Li2AgHgF8 in P-1; DFT-r2SCAN; electron density of states mass 15 m_e; effective density of conduction states at 300 K 1.5e+21 per cm³; distance to the next conduction band of its spin 0.18 eV; hole mass 2.5 m_e; hole density of states mass 7.5 m_e; effective density of valence states at 300 K 5.1e+20 per cm³
FeAu3O6 in No. 12; r2SCAN+U; electron density of states mass 2.3 m_e; effective density of conduction states at 300 K 8.7e+19 per cm³; distance to the next conduction band of its spin 0.30 eV; hole mass 2.8 m_e; hole density of states mass 3.2 m_e; effective density of valence states at 300 K 1.4e+20 per cm³
BaSrZnO3 in No. 63; DFT-r2SCAN; electron density of states mass 0.42 m_e; effective density of conduction states at 300 K 6.8e+18 per cm³; distance to the next conduction band 1.12 eV; hole mass 2.9 m_e; hole density of states mass 4.1 m_e; effective density of valence states at 300 K 2.1e+20 per cm³
BaNbVO6 in No. 143; DFT-r2SCAN; electron density of states mass 15 m_e; effective density of conduction states at 300 K 1.5e+21 per cm³; distance to the next conduction band 0.03 eV; hole mass 2.5 m_e; hole density of states mass 2.3 m_e; effective density of valence states at 300 K 8.5e+19 per cm³
KZn4(PO4)3 in Pccn; DFT-r2SCAN; electron density of states mass 0.50 m_e; effective density of conduction states at 300 K 8.8e+18 per cm³; distance to the next conduction band 0.65 eV; hole mass 8.8 m_e; hole density of states mass 12 m_e; effective density of valence states at 300 K 1e+21 per cm³
GaCrSbO6 in No. 102; r2SCAN+U; electron density of states mass 9.4 m_e; effective density of conduction states at 300 K 7.3e+20 per cm³; distance to the next conduction band of its spin 0.00 eV; hole mass 7.6 m_e; hole density of states mass 5.1 m_e; effective density of valence states at 300 K 2.9e+20 per cm³
C8H4Cu3IN8 in No. 12; r2SCAN+rVV10; electron density of states mass 7.2 m_e; effective density of conduction states at 300 K 4.9e+20 per cm³; distance to the next conduction band 0.03 eV; hole mass 3.1 m_e; hole density of states mass 4.3 m_e; effective density of valence states at 300 K 2.2e+20 per cm³
V3Sb(PO4)4 in No. 6; r2SCAN+U; electron density of states mass 5.1 m_e; effective density of conduction states at 300 K 2.9e+20 per cm³; distance to the next conduction band of its spin 0.02 eV; distance to the conduction bottom of the other spin 1.21 eV; hole mass 11 m_e; hole density of states mass 6.6 m_e